Calculated properties

beta-silicon carbide, Na(C) center, 1E20 defects/cm3 of charge +3, Na relaxes away from the ideal site, phonon scattering by carriers not included by r²SCAN + T-matrix and Boltzmann transport (remark: this method missed its lab check on dopants that give free carriers; the defect's scattering is probably a little low; rough, as an atom is too loosely held to be harmonic) → mean phonon-defect scattering rate at 2 THz (force-constant perturbation only) 670 ns⁻¹, mean phonon-defect scattering rate at 3 THz (force-constant perturbation only) 44 ns⁻¹, mean phonon-defect scattering rate at 4 THz (force-constant perturbation only) 21 ns⁻¹, mean phonon-defect scattering rate at 6 THz (force-constant perturbation only) 64 ns⁻¹, mean phonon-defect scattering rate at 8 THz (force-constant perturbation only) 140 ns⁻¹, mean phonon-defect scattering rate at 12 THz (force-constant perturbation only) 140 ns⁻¹
beta-gallium(III) oxide in C2/m, no. 12, Co(Ga) center, neutral defects on octahedrally coordinated Ga sites at 1×10²⁰ cm⁻³ by PBEsol (partly with r²SCAN force constants) + T-matrix and Boltzmann transport (remark: the same calculation in r2SCAN missed its lab check; the longest shear waves are probably too slow) → mean phonon-defect scattering rate at 1 THz (force-constant perturbation only) 0.083 ns⁻¹
C in Fd-3m, Al on C's site, charge +1, 2 unpaired electrons, no free-carrier scattering, 1e20 defects/cm³ by r²SCAN + T-matrix and Boltzmann transport (remark: this method missed its lab check on dopants that give free carriers; leaves out scattering by the defect's spin or reorientation; rough, as its spin state depends on the k-points; sensitive to a small gap between the defect's levels) → mean phonon-defect scattering rate at 4 THz (force-constant perturbation only) 0.51 ns⁻¹, mean phonon-defect scattering rate at 6 THz (force-constant perturbation only) 2.8 ns⁻¹, mean phonon-defect scattering rate at 8 THz (force-constant perturbation only) 10 ns⁻¹, mean phonon-defect scattering rate at 12 THz (force-constant perturbation only) 96 ns⁻¹, mean phonon-defect scattering rate at 16 THz (force-constant perturbation only) 220 ns⁻¹, mean phonon-defect scattering rate at 24 THz (force-constant perturbation only) 110 ns⁻¹